Computed values

DFT (LDA) gives ZnGa2SnAs4 (I-42m) (remark: doubtful: it includes the strain energy of another functional's geometry) a formation enthalpy of -0.2 eV per atom.

DFT-HSE06 gives PdTe2Se3 (Pm) a formation enthalpy of -0.1 eV per atom.